First-principles data

Within PBEsol, Zr₃Ge₃N₈ (space group C2, #5) ((100) in-plane biaxial strain of -0.5%) is found to have an electron effective mass m* of 0.61 mₑ.